Simulation summary

amorphous oxide of In and Ga in the atomic ratio 2:1, O atom (neighbours Ga at 1.79 Å (which has 4 O), In at 2.10 Å (6 O), In at 2.13 Å (6 O)), defect-free, melt-quenched sample 3, broadened by 1 eV, energy scale aligned to the experimental peak of ZnO
functional: r2SCAN with a full core hole
remark: not checked against measurements; a learned potential made the glass
maximum cross-section σ_max of the 1st of 3 O K-edge absorption peaks: 0.87 Mb
O K-edge absorption cross section at the 2nd of 3 peaks: 1.03 Mb
σ_peak (O K-edge XAS, peak 3 of 3): 0.36 Mb

amorphous oxide of Ga and Zn in the atomic ratio 5:1, O atom (neighbours Ga at 1.81 Å (which has 4 O), Ga at 1.90 Å (3 O), Zn at 1.96 Å (4 O); 3.1 Å from the defect) at an O vacancy (charge 0; the missing O was bonded to 3 Ga; nearest metals Ga at 1.5 Å, Ga at 1.5 Å, Ga at 2.4 Å, Ga at 2.9 Å and Ga at 3.3 Å), convolved with a 1 eV broadening function, energies calibrated on the observed peak of ZnO
functional: r2SCAN with a full core hole
remark: not checked against measurements; a learned potential made the glass
maximum cross-section σ_max of the 1st of 3 O K-edge absorption peaks: 1.04 Mb
O K-edge absorption cross section at the 2nd of 3 peaks: 0.90 Mb
σ_peak (O K-edge XAS, peak 3 of 3): 0.37 Mb

amorphous oxide of In and Ga in the atomic ratio 1:2, O atom (neighbours Ga at 2.04 Å (which has 5 O), In at 2.14 Å (5 O), In at 2.26 Å (6 O), In at 2.26 Å (5 O); 2.24 Å from the defect) at an O vacancy (charge +2; the missing O was bonded to 3 In and 1 Ga; nearest metals In at 2.3 Å, In at 2.3 Å, Ga at 2.5 Å, In at 2.9 Å and Ga at 3.6 Å), convolved with a 1 eV broadening function, energies calibrated on the observed peak of ZnO
functional: LAK with a full core hole on r2SCAN geometries
remark: not checked against measurements; a learned potential made the glass; includes a lasting rearrangement of the glass
maximum cross-section σ_max of the 1st of 2 O K-edge absorption peaks: 1.49 Mb
O K-edge absorption cross section at the 2nd of 2 peaks: 0.39 Mb

amorphous InGaZnO4 (cooled at 270 K/ps), O atom (neighbours Zn at 2.05 Å (which has 4 O), In at 2.13 Å (5 O), In at 2.14 Å (5 O), In at 2.24 Å (5 O)), defect-free, quenched sample 8, 1 eV broadening, energy scale calibrated to ZnO's measured peak
functional: r2SCAN with a full core hole
remark: not checked against measurements; a learned potential made the glass
maximum cross-section σ_max of the 1st of 3 O K-edge absorption peaks: 1.25 Mb
O K-edge absorption cross section at the 2nd of 3 peaks: 0.71 Mb
σ_peak (O K-edge XAS, peak 3 of 3): 0.50 Mb

amorphous In-Ga-Zn oxide (In:Ga:Zn = 1:2:1), O atom (neighbours Ga at 1.87 Å (which has 4 O), Zn at 1.92 Å (4 O), Zn at 1.97 Å (4 O), Zn at 2.06 Å (4 O)), defect-free, quenched sample 7, 1 eV broadening, energy scale calibrated to ZnO's measured peak
functional: r2SCAN with a full core hole
remark: not checked against measurements; a learned potential made the glass
cross-section at the top of the only O K-edge NEXAFS peak: 1.34 Mb

amorphous oxide of Ga and Zn in the atomic ratio 1:1, O atom (neighbours Zn at 1.89 Å (which has 3 O), Zn at 1.91 Å (3 O), Zn at 1.95 Å (4 O), Zn at 2.13 Å (4 O); 2.73 Å from the defect) at an O vacancy (charge +2; the missing O was bonded to 1 Ga and 2 Zn; nearest metals Ga at 2.3 Å, Zn at 2.4 Å, Zn at 2.9 Å, Ga at 2.9 Å and Ga at 3.1 Å), convolved with a 1 eV broadening function, energies calibrated on the observed peak of ZnO
functional: r2SCAN with half a core hole
remark: not checked against measurements; a learned potential made the glass
maximum cross-section σ_max of the 1st of 2 O K-edge absorption peaks: 0.74 Mb
O K-edge absorption cross section at the 2nd of 2 peaks: 1.08 Mb

amorphous Ga-Zn oxide (Ga:Zn = 1:5), O atom (neighbours Ga at 1.83 Å (which has 4 O), Ga at 1.84 Å (4 O), Zn at 1.96 Å (4 O)), defect-free, quenched sample 4, 1 eV broadening, energy scale calibrated to ZnO's measured peak
functional: r2SCAN with a full core hole
remark: not checked against measurements; a learned potential made the glass
maximum cross-section σ_max of the 1st of 3 O K-edge absorption peaks: 0.72 Mb
O K-edge absorption cross section at the 2nd of 3 peaks: 1.37 Mb
σ_peak (O K-edge XAS, peak 3 of 3): 0.53 Mb

amorphous 1:4:1 indium-gallium-zinc oxide, O atom (neighbours Ga at 1.81 Å (which has 4 O), Zn at 1.94 Å (4 O), In at 2.01 Å (5 O)), defect-free, melt-quenched sample 3, broadened by 1 eV, energy scale aligned to the experimental peak of ZnO
functional: LAK with a full core hole on r2SCAN geometries
remark: not checked against measurements; a learned potential made the glass
maximum cross-section σ_max of the 1st of 2 O K-edge absorption peaks: 0.86 Mb
O K-edge absorption cross section at the 2nd of 2 peaks: 0.78 Mb

amorphous 2:3:1 indium-gallium-zinc oxide, O atom (neighbours Ga at 1.83 Å (which has 5 O), Zn at 2.09 Å (5 O), In at 2.10 Å (6 O)), defect-free, melt-quenched sample 5, broadened by 1 eV, energy scale aligned to the experimental peak of ZnO
functional: r2SCAN with a full core hole
remark: not checked against measurements; a learned potential made the glass
maximum cross-section σ_max of the 1st of 4 O K-edge absorption peaks: 0.99 Mb
O K-edge absorption cross section at the 2nd of 4 peaks: 0.62 Mb
σ_peak (O K-edge XAS, peak 3 of 4): 0.60 Mb
oxygen K-edge X-ray absorption cross section at peak 4 of 4: 0.40 Mb

amorphous In-Ga-Zn oxide (In:Ga:Zn = 2:1:2), O atom (neighbours Ga at 1.89 Å (which has 5 O), Zn at 1.90 Å (4 O), Zn at 1.91 Å (5 O); 3.95 Å from the defect) at an O vacancy (charge 0; the missing O was bonded to 1 In and 3 Zn; nearest metals Zn at 1.5 Å, In at 1.9 Å, Zn at 2.3 Å, Zn at 2.5 Å and Zn at 3.7 Å), 1 eV broadening, energy scale calibrated to ZnO's measured peak
functional: r2SCAN with a full core hole
remark: not checked against measurements; a learned potential made the glass
maximum cross-section σ_max of the 1st of 4 O K-edge absorption peaks: 0.93 Mb
O K-edge absorption cross section at the 2nd of 4 peaks: 0.97 Mb
σ_peak (O K-edge XAS, peak 3 of 4): 0.69 Mb
oxygen K-edge X-ray absorption cross section at peak 4 of 4: 0.58 Mb

amorphous In₂O₃, O atom (neighbours In at 2.08 Å (which has 5 O), In at 2.12 Å (3 O), In at 2.15 Å (6 O); 2.79 Å from the defect) at an O vacancy (charge 0; the missing O was bonded to 3 In; nearest metals In at 1.8 Å, In at 2.0 Å, In at 2.6 Å, In at 3.5 Å and In at 3.8 Å), convolved with a 1 eV broadening function, energies calibrated on the observed peak of ZnO
functional: r2SCAN with half a core hole
remark: not checked against measurements; a learned potential made the glass; the structure isn't a minimum in HSE06
maximum cross-section σ_max of the 1st of 2 O K-edge absorption peaks: 0.95 Mb
O K-edge absorption cross section at the 2nd of 2 peaks: 0.83 Mb

amorphous In-Zn oxide (In:Zn = 2:1), O atom (neighbours Zn at 1.98 Å (which has 5 O), In at 2.06 Å (5 O), In at 2.24 Å (6 O)), defect-free, quenched sample 3, 1 eV broadening, energy scale calibrated to ZnO's measured peak
functional: r2SCAN with half a core hole
remark: not checked against measurements; a learned potential made the glass
maximum cross-section σ_max of the 1st of 3 O K-edge absorption peaks: 0.87 Mb
O K-edge absorption cross section at the 2nd of 3 peaks: 0.91 Mb
σ_peak (O K-edge XAS, peak 3 of 3): 0.80 Mb

amorphous In-Zn oxide (In:Zn = 1:5), O atom (neighbours Zn at 1.91 Å (which has 4 O), Zn at 1.96 Å (4 O), Zn at 2.01 Å (4 O), Zn at 2.24 Å (4 O)), defect-free, quenched sample 4, 1 eV broadening, energy scale calibrated to ZnO's measured peak
functional: LAK with a full core hole on r2SCAN geometries
remark: not checked against measurements; a learned potential made the glass
maximum cross-section σ_max of the 1st of 3 O K-edge absorption peaks: 0.95 Mb
O K-edge absorption cross section at the 2nd of 3 peaks: 0.39 Mb
σ_peak (O K-edge XAS, peak 3 of 3): 0.37 Mb

amorphous oxide of In and Ga in the atomic ratio 1:1, O atom (of a hydroxyl; neighbours Ga at 2.03 Å (which has 5 O), Ga at 2.10 Å (5 O), In at 2.31 Å (6 O); H at 0.971 Å; 0.97 Å from the defect) at interstitial H (charge +1; as a hydroxyl; nearest metals Ga at 2.5 Å, In at 2.6 Å, Ga at 2.6 Å, Ga at 2.7 Å and In at 2.8 Å), convolved with a 1 eV broadening function, energies calibrated on the observed peak of ZnO
functional: LAK with a full core hole on r2SCAN geometries
remark: not checked against measurements; a learned potential made the glass; includes a lasting rearrangement of the glass
maximum cross-section σ_max of the 1st of 3 O K-edge absorption peaks: 1.50 Mb
O K-edge absorption cross section at the 2nd of 3 peaks: 0.73 Mb
σ_peak (O K-edge XAS, peak 3 of 3): 0.74 Mb